Q: What does r²SCAN give for Ag₂TiSnS₄ [Pmn2₁]?
A: The energy offset between the first and second valence bands is 0.00 eV.

Q: What does r²SCAN give for Ba₂TiSi₂O₈ [P4bm]?
A: The energy offset between the first and second valence bands is 0.00 eV.

Task: estimate the r2SCAN+rVV10 result for CsBiS₂ [R3̄m].
Answer: energy offset between the first and second valence bands 0.65 eV

Task: estimate the r2SCAN+rVV10 result for NaSrAs [P6̄2m].
Answer: energy offset between the first and second valence bands 0.12 eV

Task: estimate the r²SCAN result for Ba₄Ir₃NbO₁₂ [R3̄m].
Answer: energy offset between the first and second valence bands 0.15 eV

Q: What does r2SCAN+rVV10 give for Cs₂CdGeCl₆ [Fm3̄m]?
A: The energy offset between the first and second valence bands is 1.49 eV.

Task: estimate the r²SCAN result for Li₆AsS₅At [P1].
Answer: energy offset between the first and second valence bands 0.00 eV

Task: estimate the r²SCAN result for calcium oxide.
Answer: energy offset between the first and second valence bands 0.00 eV

Q: What does r²SCAN give for La2PdO4 [P4/ncc]?
A: The energy offset between the first and second valence bands is 0.00 eV.

Q: What does r²SCAN give for K2ZnCl2F2 [I4/mmm]?
A: The energy offset between the first and second valence bands is 0.20 eV.

Task: estimate the r2SCAN+rVV10 result for C14H9ClN4O2 [P21].
Answer: energy offset between the first and second valence bands 0.21 eV

Task: estimate the r2SCAN+rVV10 result for Ag₂PtF₆ [R3̄].
Answer: energy offset between the first and second valence bands 0.00 eV

Task: estimate the r²SCAN result for MgTiN2 [Pnma].
Answer: energy offset between the first and second valence bands 0.89 eV

Q: What does r²SCAN give for NaV(NH₃)O₃ [P6₃]?
A: The energy offset between the first and second valence bands is 0.00 eV.

Task: estimate the r²SCAN result for Pb₄HgF₁₀ [R3̄m].
Answer: energy offset between the first and second valence bands 0.00 eV

Q: What does r2SCAN+rVV10 give for BaMgSe₂ [Cmcm]?
A: The energy offset between the first and second valence bands is 0.15 eV.

Q: What does r2SCAN+rVV10 give for CsCaPmBr6 [P-31c]?
A: The energy offset between the first and second valence bands is 0.00 eV.

Task: estimate the r²SCAN result for Li₈ZrO₆ [R3̄].
Answer: energy offset between the first and second valence bands 0.00 eV

Task: estimate the r²SCAN result for HfTiCo₂Sb₂ [Pm].
Answer: energy offset between the first and second valence bands 0.00 eV

Q: What does r²SCAN give for Li₄ZnSe₃ [Cc]?
A: The energy offset between the first and second valence bands is 0.09 eV.

Q: What does r²SCAN give for K₂CaV₂O₇ [P1̄]?
A: The energy offset between the first and second valence bands is 0.02 eV.

Task: estimate the r2SCAN+rVV10 result for Li₂CdGeBr₆ [R3].
Answer: energy offset between the first and second valence bands 0.72 eV

Task: estimate the r²SCAN result for Na₂Sn(C₂O₄)₂ [C2/c].
Answer: energy offset between the first and second valence bands 0.00 eV

Q: What does r²SCAN give for LiCoSe₂ [P3̄m1]?
A: The energy offset between the first and second valence bands is 0.18 eV.